DFT results

When antisite antimony on the zinc sublattice in ZnBa₂Sb₂ in Ibam, No. 72 (under the most favorable growth conditions for the defect) is calculated with r2SCAN+rVV10 with HSE06 band edges (remark: further charges may be stable), the defect formation energy at the valence band maximum (q = +1) is 1.33 eV, the defect formation energy at the valence band maximum (q = 0) is 1.62 eV, the defect formation energy at the valence band maximum (q = -1) is 1.81 eV, the defect formation energy at the valence band maximum (q = -2) is 2.78 eV and the defect formation energy at the valence band maximum (q = -3) is 3.98 eV.
We ran r2SCAN with HSE06 band edges on Al on Si's site in BaSnSi3O9 in P-6c2 (in the growth that favours it most) (remark: further charges may be stable) and found that its defect formation energy at the valence band maximum (q = 0) is 1.73 eV and its defect formation energy at the valence band maximum (q = -1) is 3.67 eV.
When Te on Ga's site in Sc3GaTe6 in Cmc21 (in the growth that favours it most) is calculated with r2SCAN+rVV10 with HSE06 band edges (remark: further charges may be stable), the defect formation energy at the valence band maximum (q = +1) is 1.03 eV, the defect formation energy at the valence band maximum (q = 0) is 1.14 eV and the defect formation energy at the valence band maximum (q = -1) is 1.21 eV.
When an oxygen-for-fluorine substitution in KAsF₆ (potassium hexafluoroarsenate(V)) in R3̄m, No. 166 (under the most favorable growth conditions for the defect) is calculated with r2SCAN with HSE06 band edges, the defect formation energy at the valence band maximum (q = +2) is -0.08 eV, the defect formation energy at the valence band maximum (q = +1) is 0.36 eV, the defect formation energy at the valence band maximum (q = 0) is 1.88 eV and the defect formation energy at the valence band maximum (q = -1) is 6.63 eV.
We ran r2SCAN with HSE06 band edges on a lithium-for-zinc substitution in ZnCs₃H₅ in I4/mcm, No. 140 (at the chemical potentials of the host's decomposition phases) (remark: further charges may be stable) and found that its defect formation energy at the valence band maximum (q = +1) is 0.11 eV and its defect formation energy at the valence band maximum (q = -1) is 2.88 eV.
We ran r2SCAN with HSE06 band edges on a native oxygen interstitial in MoIn₆O₁₂ in R3̄, No. 148 (under the most favorable growth conditions for the defect) and found that its defect formation energy at the valence band maximum (q = -2) is 7.07 eV.
We ran r2SCAN with HSE06 band edges on a nitrogen-for-oxygen substitution in GaInAg₂O₄ in P3̄m1, No. 164 (Wyckoff position 2d (1/3, 2/3, 0.42), in equilibrium with the host's decomposition products) (remark: further charges may be stable) and found that its defect formation energy at the valence band maximum (q = 0) is 4.92 eV and its defect formation energy at the valence band maximum (q = -1) is 5.68 eV.
When Sb vacancy in BaSb2O6 in P-31m (in the growth that favours it most) is calculated with r2SCAN with HSE06 band edges, the defect formation energy at the valence band maximum (q = 0) is 8.00 eV, the defect formation energy at the valence band maximum (q = -1) is 10.71 eV, the defect formation energy at the valence band maximum (q = -2) is 14.09 eV, the defect formation energy at the valence band maximum (q = -3) is 17.75 eV, the defect formation energy at the valence band maximum (q = -4) is 21.97 eV and the defect formation energy at the valence band maximum (q = -5) is 26.88 eV.